First-principles data

The reaction GaH(g) → GaH* (adsorption of a growth species) on clean (11-20)-oriented AlN surface (simulation cell of area 1.07 nm²) was studied in r2SCAN+rVV10, where its shortest bond from the adsorbed Ga to the surface's N equals 2.05 Å, its shortest bond from the adsorbed Ga to the surface's Al equals 2.65 Å and its shortest bond from the adsorbed H to the surface's Al equals 1.75 Å.